Computed values

amorphous InZnO_x (In/Zn = 1/2), O atom (bonded to 4 Zn at 1.92 to 1.98 Å), no defects, quench #3
functional: LAK on r2SCAN geometries
remark: such values missed their lab check; a learned potential made the glass
nuclear quadrupole coupling constant C_Q of ¹⁷O: -3.22 MHz

TeZn (F-43m, no. 216), tensile axis ∥ [110], all other σij = 0
functional: r2SCAN
stored elastic energy at 30% elongation: 271.0 meV atom⁻¹
stored elastic energy at 32.5% elongation: 298.3 meV atom⁻¹